splitting of adsorbed C2 into 2 adsorbed carbon atoms on the (100) surface of iridium
functional: rev-vdW-DF2
C-C distance in the transition state (breaking bond): 2.08 Å
magnitude of the transition state's imaginary frequency (rigid slab): 463 cm-1
net Bader charge on the adsorbate in the transition state: -0.66 e
zero-point correction to the forward barrier: -0.05 eV

reaction cyclo[CCHCHCHCH]* → CHCHCHCHC* on Si-terminated hexagonal MoSi2(10-11)
functional: rev-vdW-DF2
C-C distance in the transition state (breaking bond): 2.04 Å
magnitude of the transition state's imaginary frequency (rigid slab): 327 cm-1
net Bader charge on the adsorbate in the transition state: -1.94 e
zero-point correction to the forward barrier: -0.10 eV

dissociation step *CH<sub>2</sub>CCC → *CH<sub>2</sub>C + *C2 on the (110) facet of CoSi<sub>2</sub> terminated by both Co and Si
functional: rev-vdW-DF2
remark: the barrier may be too low, as DFT didn't follow the whole path
C-C distance in the transition state (breaking bond): 2.31 Å
magnitude of the transition state's imaginary frequency (rigid slab): 267 cm-1
net Bader charge on the adsorbate in the transition state: -2.48 e
zero-point correction to the forward barrier: -0.08 eV

reaction CHC* → CH* + C* on Al/Cu-terminated η2-CuAl(001) (axes b < c < a)
functional: rev-vdW-DF2
remark: the surface itself rearranges
C-C distance in the transition state (breaking bond): 2.07 Å
magnitude of the transition state's imaginary frequency (rigid slab): 330 cm-1
net Bader charge on the adsorbate in the transition state: -2.97 e
zero-point correction to the forward barrier: -0.04 eV

the reaction CH3C(C)NCCHN* → CH3C(C)NC* + HCN* on Al/Co-terminated CoAl(110) precovered with 2.2 I per nm², 0.91 nm² cell
functional: rev-vdW-DF2
remark: the barrier may be too high, as the path starts above the reactants' lowest state; the program warned about an electronic state
C-C distance in the transition state (breaking bond): 1.92 Å
magnitude of the transition state's imaginary frequency (rigid slab): 515 cm-1
net Bader charge on the adsorbate in the transition state: -2.48 e
zero-point correction to the forward barrier: -0.13 eV

dissociation step *CH<sub>3</sub>CH → *CH<sub>3</sub> + *CH on the (110) facet of RuAl terminated by both Al and Ru
functional: rev-vdW-DF2
C-C distance in the transition state (breaking bond): 1.98 Å
magnitude of the transition state's imaginary frequency (rigid slab): 509 cm-1
net Bader charge on the adsorbate in the transition state: -0.69 e
zero-point correction to the forward barrier: -0.05 eV

decomposition of adsorbed CHCHCCHC to adsorbed CHCCHC and adsorbed CH on the Rh(100) surface
functional: rev-vdW-DF2
C-C distance in the transition state (breaking bond): 1.71 Å
magnitude of the transition state's imaginary frequency (rigid slab): 383 cm-1
net Bader charge on the adsorbate in the transition state: -0.93 e
zero-point correction to the forward barrier: -0.12 eV